Computed values

Within SevenNet-l3i5 (machine-learned potential), FeIr$_4$ [R$\bar{3}$m] is found to have a shear modulus (VRH average) of 102.1 GPa, an isotropic Young's modulus in the Voigt–Reuss–Hill (VRH) scheme of 271.8 GPa, a C11 of 488.9 GPa, a C12 of 219.9 GPa, a C13 of 148.9 GPa and a C33 of 427.5 GPa. Within PBEsol, AuCoTe$_2$ [P6$_3$/mmc] is found to have a shear modulus (VRH average) of 20.40 GPa, an isotropic Young's modulus in the Voigt–Reuss–Hill (VRH) scheme of 56.11 GPa, a C11 of 86.30 GPa, a C12 of 42.46 GPa, a C13 of 63.40 GPa and a C33 of 261.7 GPa. Mg$_2$Zn$_5$S$_5$Te$_2$ [R3m] was studied in PET-OMat-S (machine-learned potential), where its shear modulus (VRH average) equals 23.67 GPa, its isotropic Young's modulus in the Voigt–Reuss–Hill (VRH) scheme equals 61.93 GPa, its C11 equals 86.32 GPa, its C12 equals 39.81 GPa, its C13 equals 33.07 GPa and its C33 equals 99.43 GPa. Within SOGGA, Hg$_3$MgSeTe$_3$ [Pmm2] is found to have a shear modulus (VRH average) of 12.58 GPa, an isotropic Young's modulus in the Voigt–Reuss–Hill (VRH) scheme of 34.41 GPa, a ν$_H$ of 0.368, a longitudinal wave speed c$_L$ in a polycrystal of 2.940 km s⁻¹, a polycrystalline shear wave velocity of 1.345 km s⁻¹ and a Θ$_D$ (elastic) of 141.4 K. Hf$_2$TaWC$_4$ [Cmmm] was studied in PET-OMat-S (machine-learned potential), where its shear modulus (VRH average) equals 191.0 GPa, its isotropic Young's modulus in the Voigt–Reuss–Hill (VRH) scheme equals 467.0 GPa, its ν$_H$ equals 0.223, its longitudinal wave speed c$_L$ in a polycrystal equals 6.224 km s⁻¹, its polycrystalline shear wave velocity equals 3.718 km s⁻¹ and its Θ$_D$ (elastic) equals 541.7 K. BaSrAg2As2 [P-3m1] was studied in r2SCAN, where its shear modulus (VRH average) equals 34.11 GPa, its isotropic Young's modulus in the Voigt–Reuss–Hill (VRH) scheme equals 84.28 GPa, its C11 equals 122.4 GPa, its C12 equals 40.02 GPa and its C13 equals 25.96 GPa. Within SevenNet-0 (machine-learned potential), AgGe$_2$SiP$_4$ [Fmm2] (remark: doubtful: it relaxed to a cell whose proportions differ from the given one's by over 8%) is found to have a shear modulus (VRH average) of 12.55 GPa, an isotropic Young's modulus in the Voigt–Reuss–Hill (VRH) scheme of 35.03 GPa, a ν$_H$ of 0.395, a longitudinal wave speed c$_L$ in a polycrystal of 4.284 km s⁻¹, a polycrystalline shear wave velocity of 1.782 km s⁻¹ and a Θ$_D$ (elastic) of 216.6 K. Sc2InYN4 [P2/m] was studied in PET-OMAD-S (machine-learned potential), where its shear modulus (VRH average) equals 114.3 GPa, its isotropic Young's modulus in the Voigt–Reuss–Hill (VRH) scheme equals 283.4 GPa, its ν$_H$ equals 0.240, its longitudinal wave speed c$_L$ in a polycrystal equals 7.514 km s⁻¹, its polycrystalline shear wave velocity equals 4.396 km s⁻¹ and its Θ$_D$ (elastic) equals 629.1 K. CaSc$_2$SnO$_6$ [R3] was studied in SevenNet-0 (machine-learned potential), where its shear modulus (VRH average) equals 60.98 GPa, its isotropic Young's modulus in the Voigt–Reuss–Hill (VRH) scheme equals 160.2 GPa, its C11 equals 245.1 GPa, its C12 equals 122.5 GPa, its C13 equals 93.68 GPa and its C33 equals 197.8 GPa. Within SevenNet-l3i5+D3(BJ) (machine-learned potential), CaAl$_2$O$_4$ [Fd$\bar{3}$m] is found to have a shear modulus (VRH average) of 42.59 GPa, an isotropic Young's modulus in the Voigt–Reuss–Hill (VRH) scheme of 117.3 GPa, a C11 of 182.5 GPa, a C12 of 148.2 GPa, a C44 of 76.96 GPa and a ν$_H$ of 0.378. InGa$_3$P$_2$Sb$_2$ [R3m] was studied in PBEsol, where its shear modulus (VRH average) equals 31.94 GPa, its isotropic Young's modulus in the Voigt–Reuss–Hill (VRH) scheme equals 81.09 GPa, its C11 equals 104.1 GPa, its C12 equals 35.15 GPa, its C13 equals 30.76 GPa and its C33 equals 127.5 GPa. Within PBEsol, K$_2$CaMg$_2$Te$_4$ [C2/m] is found to have a shear modulus (VRH average) of 11.23 GPa, an isotropic Young's modulus in the Voigt–Reuss–Hill (VRH) scheme of 28.41 GPa, a ν$_H$ of 0.265, a longitudinal wave speed c$_L$ in a polycrystal of 3.072 km s⁻¹ and a polycrystalline shear wave velocity of 1.738 km s⁻¹. Within PET-MAD-S 1.6 (machine-learned potential), SrAg2Al [R-3m] is found to have a shear modulus (VRH average) of 23.96 GPa, an isotropic Young's modulus in the Voigt–Reuss–Hill (VRH) scheme of 61.14 GPa, a C11 of 99.12 GPa, a C12 of 37.21 GPa, a C13 of 22.75 GPa and a C33 of 61.73 GPa. Within PET-OMat-S (machine-learned potential), AuGeSb [P2$_1$3] is found to have a shear modulus (VRH average) of 17.98 GPa, an isotropic Young's modulus in the Voigt–Reuss–Hill (VRH) scheme of 49.75 GPa, a C11 of 102.4 GPa, a C12 of 55.60 GPa, a C44 of 15.07 GPa and a ν$_H$ of 0.384. Within PBEsol, Na$_3$InI$_3$Cl$_3$ [P1] is found to have a shear modulus (VRH average) of 6.83 GPa, an isotropic Young's modulus in the Voigt–Reuss–Hill (VRH) scheme of 18.23 GPa, a frequency of the highest optical mode at Γ in the computed cell of 225.0 cm⁻¹, a ν$_H$ of 0.335, a longitudinal wave speed c$_L$ in a polycrystal of 2.751 km s⁻¹ and a polycrystalline shear wave velocity of 1.372 km s⁻¹. Ba$_2$Ta$_2$O$_7$ [C2/m] was studied in PET-OMAD-S (machine-learned potential), where its shear modulus (VRH average) equals 17.81 GPa, its isotropic Young's modulus in the Voigt–Reuss–Hill (VRH) scheme equals 49.64 GPa, its ν$_H$ equals 0.393, its longitudinal wave speed c$_L$ in a polycrystal equals 4.192 km s⁻¹, its polycrystalline shear wave velocity equals 1.758 km s⁻¹ and its Θ$_D$ (elastic) equals 219.5 K.